First-principles data

When the (0 1 1) surface of HfW$_{2}$O$_{6}$ [P2$_{1}$/c] is calculated with r2SCAN, the work function is 4.38 eV.